Calculated properties

With r2SCAN, we obtain for the (010) surface of Pb4SSeTe2 (C2/m) (8.8 Å film) an E_vac − E_CBM of 3.50 eV.

With mBEEF, we obtain for a neutral S vacancy (next to 1 As and 2 In) in a sheet of InAsS3 (20-atom cell) (remark: doubtful) an IP of 5.87 eV.

With PBEsol, we obtain for Sn incorporated on the Si sublattice in magnesium orthosilicate (Mg2SiO4) (Cmc21, #36) (1-in-6 replacement) a computed max. energy gap near E_F of 3.994 eV and a computed E_LUMO − E_HOMO of 3.994 eV. Measurements on undoped Mg2SiO4 (forsterite, olivine, Pnma) find a band gap of 8.8 eV (approximate).

Calculations on Nb8Mo6FeNi (Fmmm, #69) with MACE-MPA-0 (machine-learned potential) yield a polycrystalline shear modulus in the Voigt-Reuss-Hill approximation of 76.17 GPa, an E_Hill of 205.7 GPa, a highest Γ-point phonon frequency of the simulation cell of 243.9 cm⁻¹, a ΔE_mix vs. Pmmm Nb4Mo3Fe and Pmmm Nb4Mo3Ni of -1.052 meV per atom, a Poisson's ratio (Hill) of 0.350 and a longitudinal wave velocity of the polycrystalline aggregate of 6.045 km/s.

Calculations on ScCuB (Cmcm, #63) with r2SCAN yield a formation energy per atom of -0.52 eV per atom.

Calculations on a (10-10) film of Pd2AuCuSn4 (about 11 Å thick, with In for the outermost Sn) with r2SCAN (remark: doubtful) yield a N(E) within ~0.2 eV of E_F of 0.366 states/eV per atom.

With r2SCAN, we obtain for a neutral Cr vacancy defect in CrAlF6 (P-31c, #163) (simulation box of 48 atoms) an average outward displacement of the defect's nearest neighbors of 0.189 Å and a largest displacement of a host atom of 0.240 Å.

With r2SCAN, we obtain for As incorporated on the S sublattice (site 1 of 6) in ordered Cd0.875Hg0.125S0.75Te0.25 (P3m1, #156) (1-in-18 replacement) an a-axis lattice constant of 4.276 Å, a unit-cell parameter c of 28.09 Å, a mean dopant-site bond length (CN = 4) of 2.584 Å and an atomic volume change ΔΩ/Ω_0 of 0.239 %.

Calculations on a neutral Hg-on-Te antisite (next to 1 Cd, 1 Hg and 2 Zn) in Cd2HgZnTe4 (Pm) (32-atom cell, from the pure elements) with SG4 (remark: doubtful: it includes the strain energy of another functional's geometry) yield a formation enthalpy of 2.00 eV.

Calculations on a (110) slab of galena (lead sulfide) (Fm-3m, #225) (slab thickness = 6.3 Å) with r2SCAN yield a nearest-neighbor distance averaged over all atoms of 2.903 Å, a film thickness (nucleus to nucleus) of 3.999 Å and a separation of the closest pair of atoms of 2.897 Å.

With PBEsol, we obtain for the BeCd2ZnS4(11-20) surface (R3m, #160) (slab thickness = 9.6 Å) an IP of 5.99 eV.

With HSE06, we obtain for a neutral Gd interstitial in CsGdTe4 (P4/nbm) (24-atom cell, from the pure elements) (remark: doubtful: it includes the strain energy of another functional's geometry) a formation enthalpy of 1.55 eV.